We ran PBE0-D3(BJ) on the gas-phase reaction W(CO)5(PH3) → W(CO)5 + PH3 and found that its W-P distance to the leaving ligand in the reactant is 2.474 Å, its total Wiberg-Mayer bond order to the leaving ligand is 0.51, its relaxed force constant of the bond that breaks is 144 N/m, its Bader charge on the leaving ligand in the reactant is 0.07 e and its electronic dissociation energy to unrelaxed fragments is 188 kJ/mol.